Computed values

Crystal, System, Method, Remark, Result
"fluorinated β-Ga2O3(010), with 11.6 F per nm²", "ligand transfer F* + BCl3 → Cl* + BFCl2, which hands Cl to a top Ga atom (originally bonded to 3 F and 2 O), 1.37 nm² cell", rev-vdW-DF2//r2SCAN+rVV10, "not checked against measurements; the ligand ends on another atom; the surface is metastable, as it has a lower form", E(separated products) − E(most strongly bound state found) 0.60 eV
otherwise clean Ge(001)-2x1 strained in plane by +1.5%, "reaction GeH3* → GeH2* + H* (decomposition of an adsorbed fragment; the group's H moves to a surface Ge atom that is two bonds from its site, and its Ge atom bonds to a surface Ge atom that is two bonds from its site) at the two atoms of one dimer (Ge-GeH3 and Ge-H), surface supercell of 2.64 nm²", RPBE//r2SCAN+rVV10, "not checked against measurements; a state with two lone dangling bonds may have a lower, spin-polarized form", ΔE_rxn 0.34 eV